PBE run on bismuth vanadium oxide (BiVO4) (space group Cm) finished: net magnetic moment μ = 0.00 Bohr magnetons per atom